DFT results

- Mn5PtGa2O12 (space group C2/m): PBEsol average volume per atom 9.7 Å³/atom
- SiB2O5 (space group C2, No. 5): r2SCAN0 E_f -2.75 eV per atom
- NaAgF4 (space group I4/mcm): PBE mass per unit volume 3.97 g/cm³, energy above the lowest-energy combination of other phases -123 meV atom⁻¹, cohesive energy Ec 3.08 eV per atom [experiment: density 4.23 g/cm³ (KBrF4 type, powder, X-ray density)]
- YRu2B2 (space group I4/mmm, No. 139): r²SCAN E_f -0.55 eV per atom
- Sb2Te2Se (space group R3m, No. 160), temperature: 300: scattering in proportion to the density of states in r2SCAN with spin-orbit coupling Seebeck coefficient S at room temperature and zero doping for a scattering rate proportional to the density of states -22 uV/K
- Mn3Cl8 (space group R-3m): r2SCAN+rVV10 average volume per atom 23.5 Å³/atom
- LuOI (space group R-3m, No. 166): r2SCANh E_f -2.88 eV per atom
- TaO2I (space group Cmcm): HSE06 calculated VBM–CBM gap 1.52 eV